First-principles data

## Ba2PtAgN (P4/mmm)
r²SCAN+rVV10 results
width of the hyperbolic region: 0.00 eV
average imaginary part of the interband relative permittivity (800–2500 nm): 17

## Ta6Mo5Au (Immm)
r2SCAN results
width of the hyperbolic region: 0.00 eV
average imaginary part of the interband relative permittivity (800–2500 nm): 58

## Cu3SiSeS3 (Cm)
r2SCAN results
width of the hyperbolic region: 0.00 eV
average imaginary part of the interband relative permittivity (800–2500 nm): 4.9

## Ca2MgAu3Ga4 (P-4m2)
r2SCAN results
width of the hyperbolic region: 0.00 eV
average imaginary part of the interband relative permittivity (800–2500 nm): 28

## Ag6ZnGa8 (R-3)
r2SCAN results
width of the hyperbolic region: 0.00 eV
average imaginary part of the interband relative permittivity (800–2500 nm): 69

## Ni5CuAl2 (I4/mmm)
r2SCAN results
width of the hyperbolic region: 0.00 eV
average imaginary part of the interband relative permittivity (800–2500 nm): 47

## SrNiIrP2 (I-4m2)
r2SCAN results
width of the hyperbolic region: 0.00 eV
average imaginary part of the interband relative permittivity (800–2500 nm): 24

## Y3Pd2Zn9 (Immm)
r2SCAN results
width of the hyperbolic region: 0.00 eV
average imaginary part of the interband relative permittivity (800–2500 nm): 51

## YRh5InAs2 (P4/mmm)
r2SCAN results
width of the hyperbolic region: 0.00 eV
average imaginary part of the interband relative permittivity (800–2500 nm): 42

## La3Rh7Zn2 (R-3m)
r2SCAN results
width of the hyperbolic region: 0.00 eV
average imaginary part of the interband relative permittivity (800–2500 nm): 58

## CaLa3Ga4 (P4/mmm)
r2SCAN results
width of the hyperbolic region: 0.00 eV
average imaginary part of the interband relative permittivity (800–2500 nm): 30

## CaNi6Ga4 (P-6m2)
r2SCAN results
width of the hyperbolic region: 0.00 eV
average imaginary part of the interband relative permittivity (800–2500 nm): 43